## damiaoite (PtIn<sub>2</sub>), +2% biaxial strain in the (001) plane, other dimensions held
DFT (PBEsol) results
mean distance to the nearest neighbour: 2.797 Å
shortest distance from Pt to its first shell of neighbours: 2.797 Å
longest distance from Pt to its first shell of neighbours: 2.797 Å

## ZrTaC<sub>2</sub> in P4/mmm, +4.5% shear strain between [001] and [110]
DFT (PBEsol) results
mean distance to the nearest neighbour: 2.265 Å
shortest distance from C to its first shell of neighbours: 2.265 Å
longest distance from C to its first shell of neighbours: 2.278 Å

## ferroelectric lithium metaniobate in R3c, +3% biaxial strain in the (0001) plane, other dimensions held
DFT-LDA results
mean distance to the nearest neighbour: 1.937 Å
shortest distance from Li to its first shell of neighbours: 2.125 Å
longest distance from Li to its first shell of neighbours: 2.245 Å

## LuYOsCu in F-43m, on the lattice of LuYOsAg
DFT (PBEsol) results
mean distance to the nearest neighbour: 2.956 Å
mean distance from the Cu site to its 8 nearest neighbours: 2.956 Å

## CrMoN2 in R-3m, on the lattice of CrNbN2
DFT (PBEsol) results
mean distance to the nearest neighbour: 2.088 Å
mean distance from the Mo site to its 6 nearest neighbours: 2.170 Å

## trigonal Te in P3121, +1.5% shear strain between [1-100] and [0001]
PBE+D3(BJ) results
remark: doubtful
mean distance to the nearest neighbour: 2.908 Å
shortest distance from Te to its first shell of neighbours: 2.908 Å
longest distance from Te to its first shell of neighbours: 2.908 Å

## GeTiO<sub>4</sub> in F-43m
DFT (PBEsol) results
remark: doubtful
mean distance to the nearest neighbour: 1.748 Å

## wurtzite zinc monoselenide in P6<sub>3</sub>mc, +2% biaxial strain in the (0001) plane, other dimensions held
DFT (PBEsol) results
mean distance to the nearest neighbour: 2.464 Å
shortest distance from Zn to its first shell of neighbours: 2.464 Å
longest distance from Zn to its first shell of neighbours: 2.473 Å

## Ti<sub>3</sub>PtSi<sub>4</sub> in Pm, +2% uniaxial strain along [001], other dimensions held
DFT (PBEsol) results
mean distance to the nearest neighbour: 2.470 Å
shortest distance from Ti to its first shell of neighbours: 2.500 Å
longest distance from Ti to its first shell of neighbours: 2.784 Å

## CrMo<sub>3</sub>O<sub>12</sub> in Pm, +1% uniaxial strain along [010], other dimensions held
rVV10 results
mean distance to the nearest neighbour: 1.750 Å
shortest distance from O to its first shell of neighbours: 1.579 Å
longest distance from O to its first shell of neighbours: 1.956 Å

## ordered Al<sub>0.5</sub>In<sub>0.5</sub>CuO<sub>2</sub> in P2/m, on the lattice of ScCu2InO4
DFT (PBE) results
mean distance to the nearest neighbour: 1.957 Å
mean distance from the Al site to its 6 nearest neighbours: 2.058 Å

## ordered GaP<sub>0.5</sub>Sb<sub>0.5</sub> in P-4m2, on the lattice of Ga2AsSb
DFT (PBEsol) results
mean distance to the nearest neighbour: 2.512 Å
mean distance from the P site to its 4 nearest neighbours: 2.468 Å

## ordered Hf<sub>0.5</sub>Ti<sub>0.5</sub>O<sub>2</sub> in P-3m1, on the lattice of HfSiO4
DFT (PBE) results
mean distance to the nearest neighbour: 1.766 Å
mean distance from the Ti site to its 4 nearest neighbours: 1.717 Å

## BiSb<sub>3</sub>Se<sub>2</sub>Te<sub>4</sub> in R3m, +3% biaxial strain in the (0001) plane, other dimensions held
PBE+D3(BJ) results
mean distance to the nearest neighbour: 3.023 Å
shortest distance from Bi to its first shell of neighbours: 3.067 Å
longest distance from Bi to its first shell of neighbours: 3.125 Å

## Au<sub>2</sub>In<sub>3</sub>Sb in R3m, +2% biaxial strain in the (0001) plane, other dimensions held
DFT (PBEsol) results
mean distance to the nearest neighbour: 2.858 Å
shortest distance from Au to its first shell of neighbours: 2.828 Å
longest distance from Au to its first shell of neighbours: 2.980 Å

## MgLaInO<sub>4</sub> in I4mm, on the lattice of MgLaYO4
r2SCAN meta-GGA results
mean distance to the nearest neighbour: 2.018 Å
mean distance from the In site to its 9 nearest neighbours: 2.555 Å

## Au<sub>3</sub>Ag<sub>2</sub>In<sub>2</sub>Bi<sub>3</sub> in C2/m, +3% shear strain between [100] and [010]
DFT (PBEsol) results
mean distance to the nearest neighbour: 2.819 Å
shortest distance from Au to its first shell of neighbours: 2.743 Å
longest distance from Au to its first shell of neighbours: 3.196 Å

## MgGe<sub>3</sub>Zn<sub>2</sub>O<sub>6</sub> in P3m1, on the lattice of MgSn3Zn2O6
rVV10 results
mean distance to the nearest neighbour: 2.052 Å
mean distance from the Ge site to its 3 nearest neighbours: 2.131 Å

## ZnGeI<sub>4</sub>, ultrathin sheet
DFT (PBEsol) results
mean distance to the nearest neighbour: 2.861 Å
height between the outermost atoms: 3.402 Å
lattice constant a: 4.090 Å
lattice constant b: 7.152 Å
mean distance from the Zn site to its 6 nearest neighbours: 2.841 Å

## Si<sub>3</sub>CGe<sub>2</sub> in Cm, +2% biaxial strain in the (010) plane, other dimensions held
DFT (PBEsol) results
mean distance to the nearest neighbour: 2.136 Å
shortest distance from Ge to its first shell of neighbours: 2.290 Å
longest distance from Ge to its first shell of neighbours: 2.538 Å

## W3Mo3Co7 in R3m, on the lattice of Nb3Mo3Co7
DFT-LDA results
mean distance to the nearest neighbour: 2.454 Å
mean distance from the W site to its first shell of neighbours: 2.776 Å

## GaAlO<sub>3</sub> in Cm, -2.4% biaxial strain in the (100) plane, other dimensions held
DFT (PBEsol) results
mean distance to the nearest neighbour: 1.803 Å
shortest distance from O to its first shell of neighbours: 1.757 Å
longest distance from O to its first shell of neighbours: 2.035 Å

## BaNiS<sub>2</sub> in P4/nmm, +2% uniaxial strain along [110], other dimensions held
DFT (PBEsol) results
mean distance to the nearest neighbour: 2.482 Å
shortest distance from Ba to its first shell of neighbours: 3.092 Å
longest distance from Ba to its first shell of neighbours: 3.651 Å

## VMoSTe<sub>3</sub> in P3m1, on the lattice of WMoSTe3
rVV10 results
mean distance to the nearest neighbour: 2.648 Å
mean distance from the V site to its 6 nearest neighbours: 2.713 Å